Li2TiWO6 (R3) by DFT (PBEsol) → net magnetic moment 0.00 μB per atom